First-principles data

With r²SCAN, we obtain for the (10-11) surface of potassium hexahydroxoplumbate(IV) (R-3) (top layer H, then O) a surface energy of 0.30 J m⁻².

With HSE, we obtain for Va_Ga in strontium gallate (P2_1/c) (4e Wyckoff site, (x, y, z) = (0.3, 0.59, 0.89)) (remark: further charges may be stable) a transition level (+3/+1) above E_v of 1.62 eV, a transition level (+3/+1) below E_c of 3.31 eV, a transition level (+1/-1) above E_v of 2.05 eV, a transition level (+1/-1) below E_c of 2.88 eV, a transition level (-1/-3) above E_v of 2.99 eV and a transition level (-1/-3) below E_c of 1.94 eV.

With HSE, we obtain for Ag on Mg's site in Ag2MgSnS4 (I-4) a donor level (+1/0) above E_v of 0.05 eV, a donor level (+1/0) below E_c of 1.88 eV, an acceptor level (0/-1) above E_v of 0.49 eV and an acceptor level (0/-1) below E_c of 1.43 eV.

With r2SCAN+rVV10, we obtain for Va_Sb⁰ in Ga2AlSb3 (I-4m2) (Wyckoff position 2c at (0, 0.5, 0.25), Sb-rich limit) (remark: ends as Ga on Sb's site beside a vacancy of Ga) an unrelaxed E_form of 3.98 eV.